Calculated properties

According to r²SCAN+rVV10, a sheet of InGa$_2$Te$_3$ (space group Cm, no. 8) (2 layers) has a calculated E$_{gap}$ of 1.51 eV.
At the r2SCAN level, the neutral aluminum vacancy in NaAlP$_2$S$_6$ (space group Fdd2, no. 43) (40-atom cell, from the pure elements) shows an energy of formation of 5.94 eV.
At the PBE0 level, the neutral oxygen vacancy (site 3 of 3) in Hf$_3$VO$_8$ (space group C2/m, no. 12) (36-atom cell) (remark: doubtful) shows a calculated largest spacing between adjacent energy levels near the Fermi level of 2.584 eV.
According to HSE06, Si substituting for C in CdC2O4 (space group P21/c) (8.33% Si) has a calculated largest spacing between adjacent energy levels near the Fermi level of 4.124 eV and a calculated highest occupied to lowest unoccupied eigenvalue gap of 4.124 eV.
At the PBEsol level, Pt₂AuTe₃ (space group P-3m1) shows a lowest ω$_{opt}$(Γ) (< 0 if imaginary) of 55.65 cm^-1.
At the r2SCAN level, the (100) surface of Pt4Pd4Bi (space group I4/mmm) (12.7 Å film) shows an average nearest-neighbor distance ⟨d$_{NN}$⟩ of 2.739 angstrom, a film thickness (nucleus to nucleus) of 11.16 angstrom and a shortest nearest-neighbor distance of 2.664 angstrom.
According to r2SCAN, the (010) surface of Mo2P3As (space group Cm) (9.4 Å film) has a calculated E$_{gap}$ of 0.00 eV.
At the r²SCAN+D3(BJ) level, chlorine replacing sulfur (site 7 of 7) in W$_4$S$_7$Te (space group Pm, no. 6) (1 in 28) shows a substitution energy E$_{sub}$ of 1.36 eV.